Calculations on CF2O adsorbed on W(110) with rev-vdW-DF2 (remark: some starts fell apart, so it may be short-lived) yield a minimum adsorbate–surface O–W distance of 2.21 Å, a minimum adsorbate–surface C–W distance of 2.26 Å, an intramolecular O–C bond length of the adsorbed species of 1.50 Å and an intramolecular C–F bond length of the adsorbed species of 1.38 Å.